Within DFT (PBEsol), Pb2ZrTiO6 (space group R3m) is found to have an electron effective mass m* of 1.19 m₀.
Within PBE+D3, GaAl₃N₄ (space group Cm) (+1% biaxial strain in the (001) plane, other dimensions held) is found to have an electron effective mass m* of 0.30 m₀.